First-principles data

With r²SCAN+SOC, we obtain for tetragonal Ca2MnCu3Ge4 (P-4m2, #115) an orbital moment per Mn atom (M ∥ c) of 0.012 Bohr magnetons and a μ_orb of Mn (spins ∥ a) of 0.011 Bohr magnetons. Calculations on MnCr3P6Te2O24 (P1) with r²SCAN+U yield a hole effective mass at 6° from [1−11] of 15 m_e and a hole effective mass at 20° from [10−1] of 26 m_e. With r²SCAN+U, we obtain for NiFeTa4O12 (Cmmm) an rms displacement of Ta along the a axis at 298 K of 0.080 Å, an rms displacement of Ta along the b axis at 298 K of 0.073 Å, a Ta c-axis RMS displacement at 298 K of 0.066 Å, an rms displacement of O along the a axis at 298 K of 0.079 Å, an rms displacement of O along the b axis at 298 K of 0.077 Å and an O c-axis RMS displacement at 298 K of 0.070 Å. Calculations on tetragonal YFePdGe2 (I-4m2, #119) with r²SCAN+SOC yield an orbital moment per Fe atom (M ∥ c) of 0.050 Bohr magnetons and a μ_orb of Fe (spins ∥ [1 −1 0]) of 0.076 Bohr magnetons. Calculations on chalcopyrite CuAlS2 (I-42d, #122) with GW (G0W0 from r²SCAN) yield a calculated Eg of 3.32 eV. Experiment gives it a band gap of 3.5 eV (chalcopyrite). With r²SCAN with HSE06 band edges, we obtain for antimony on the tin site in orthorhombic ZnSn2O5 (Cmcm, #63) (growth conditions most conducive to defect formation) a defect formation energy at mid-gap of -1.03 eV. Calculations on the 1T-TaSe2/MoSe2 monolayer contact with r²SCAN+rVV10 yield a vacuum-level shift ΔE_vac upon sheet adsorption of -0.095 eV. With r2SCAN meta-GGA, we obtain for hexagonal SrPd3AuIn (P-6m2, #187) a principal EFG component Vzz at the Au site of -26.1 ×10²¹ V/m², a ηQ(Au) of 0.00, an absolute value of eQV_zz/h at the gold nucleus of 345 MHz and a highest Au NQR frequency of 172 MHz. With r²SCAN with HSE06 band edges, we obtain for yttrium on the tungsten site in monoclinic WO3 (P21/c, #14) (growth conditions most conducive to defect formation) a defect formation energy at mid-gap of 4.95 eV. Calculations on orthorhombic CoNi2Rh (Ama2, #40) with r²SCAN+SOC yield a MAE per unit volume of 0.12 MJ/m³ and a magnetic anisotropy energy (MAE) of 0.012 meV per magnetic atom. Calculations on orthorhombic Sr2Ca3Mg2 (Cmmm, #65) with r2SCAN meta-GGA yield a density of states at the Fermi level of 0.93 per eV per atom and a bare electronic specific heat coefficient γ of 15.40 mJ/(mol K²). Calculations on rhombohedral LiPuNS (R-3m, #166) with r2SCAN meta-GGA yield a site-resolved magnetic moment (N) of -0.25 Bohr magnetons and a site-resolved magnetic moment (S) of -0.03 Bohr magnetons. With r²SCAN with HSE06 band edges, we obtain for a tellurium antisite on the barium site in triclinic Ba2P2TeO9 (P-1, #2) (Wyck. 2i, x/a = 0.37, y/b = 0.81, z/c = 0.42) a zero-phonon line energy E_ZPL for capture of a hole by the defect with charge +1 of 2.59 eV. With r²SCAN with HSE06 band edges, we obtain for magnesium on the thulium site in double perovskite Ba2TmNbO6 (remark: further charges may be stable) a zero-phonon line (ZPL) for electron capture at q = 0 of 3.70 eV, a dFC (electron capture, initial charge state 0) of 1.24 eV, an average phonon energy for electron capture in charge state 0 of 47 meV, a lower bound to the Huang-Rhys S factor for electron capture at a centre in charge state 0 of 26.3, a classical energy barrier to non-radiative electron capture by the defect in charge state 0 of 1.21 eV and a photoluminescence peak energy for radiative recombination of a conduction-band electron with the defect in charge state 0 of 2.45 eV. With r²SCAN+SOC, we obtain for tetragonal VCr4Mn5 (P4/mmm, #123) a MAE per unit volume of -0.0095 MJ/m³ and a magnetic anisotropy energy (MAE) of -0.0008 meV per magnetic atom. With r2SCAN meta-GGA, we obtain for an Yb contact to diamond(001) a specific interface energy γi of 2.39 J/m^2. With r²SCAN+rVV10, we obtain for a Bi2Te2Se/WSe2 van der Waals heterostructure an interface dipole of 0.036 eV. Calculations on 6H-SiC with r2SCAN meta-GGA yield an αe of 0.451, a polaron binding energy for electrons of 55 meV and an electron polaron effective mass of 0.59 m_e. Calculations on MgZrTi (Cmcm) with r²SCAN+SOC yield a MAE per unit volume of 0.018 MJ/m³ and a magnetic anisotropy energy (MAE) of 0.0070 meV per magnetic atom. Calculations on triclinic KAg2PtF8 (P-1, #2) with r²SCAN shifted to the HSE06 gap yield an optical absorption coefficient for vertical transitions at a wavelength of 589 nm of 7.1 per μm. Calculations on tetragonal Cs2IrI2Br4 (I4/mmm, #139) with r²SCAN+rVV10 yield a calculated band gap with SOC of 0.07 eV. With r²SCAN+SOC, we obtain for orthorhombic CrRh3Zn2 (Cmmm, #65) a μ_orb of Cr (spins ∥ a) of 0.000 Bohr magnetons and an orbital moment per Cr atom (M ∥ c) of 0.005 Bohr magnetons. With r²SCAN+SOC, we obtain for EuMgH4 (Cmc21) a MAE per unit volume of 1.00 MJ/m³, a magnetic anisotropy energy (MAE) of 0.44 meV per magnetic atom, an anisotropy field of 2.2 T, a dimensionless magnetic hardness (κ) of 0.96 and a theoretical maximum energy product of 269 kJ/m³. Calculations on OsBrCl4 (P-1) with r²SCAN+rVV10 yield a principal EFG component Vzz at the Os site of -22.1 ×10²¹ V/m², a ηQ(Os) of 0.19, an absolute value of eQV_zz/h at the osmium nucleus of 459 MHz and a highest Os NQR frequency of 231 MHz. Calculations on Y2FeCuC (P4/mmm) with r2SCAN meta-GGA yield a Weiss temperature of 163 K. Calculations on trigonal HgHfS2 (P3m1, #156) with r²SCAN+rVV10 yield an absolute value of eQV_zz/h at the hafnium nucleus of 220 MHz and a highest Hf NQR frequency of 47.2 MHz. With r²SCAN+SOC, we obtain for orthorhombic ZrFe6Ga6 (Immm, #71) a MAE per unit volume of 0.24 MJ/m³, a magnetic anisotropy energy (MAE) of 0.045 meV per magnetic atom, an anisotropy field of 0.67 T and a dimensionless magnetic hardness (κ) of 0.61. With r²SCAN+rVV10, we obtain for La2Sn2O7(100) with an Ag2ZnSnS4(001) overlayer a work of separation of 1.17 J/m^2. Calculations on trigonal BaYPt2Zn2 (P-3m1, #164) with r2SCAN meta-GGA yield a principal EFG component Vzz at the Pt site of 17.1 ×10²¹ V/m² and a ηQ(Pt) of 0.00. With r2SCAN meta-GGA, we obtain for orthorhombic SrAg2O3 (Pmmn, #59) a fraction of daylight transmitted by a 10-nm-thick film of 58 %. Calculations on VCrB4 (Immm) with r²SCAN+SOC yield a MAE per unit volume of 0.0051 MJ/m³ and a magnetic anisotropy energy (MAE) of 0.0007 meV per magnetic atom. With HSE06+SOC, we obtain for LaSe2 (P21/c) a smallest eigenvalue of the σ/τ tensor at zero doping and 300 K of 2.6e-06 ×10¹⁸ per Ω m s.